First-principles data

| Compound | System | Functional | Breaking Rh–N bond length [Å] | Rh-N Mayer bond order (breaking bond) | Breaking Zn–C bond length [Å] | Zn-C Mayer bond order (breaking bond) | Bond-forming Rh···C distance [Å] | Mayer bond index for the forming Rh-C bond |
|---|---|---|---|---|---|---|---|---|
| transition state of the gas-phase ligand exchange Rh(Me-amd)(CO)2 + Zn(C2H5)2 → Rh(C2H5)(CO)2 + Zn(Me-amd)(C2H5) | singlet path; Me-amd: N,N'-dimethylacetamidinate | ωB97X-D3(BJ) | 2.05 | 0.62 | 2.03 | 0.86 | 2.69 | 0.20 |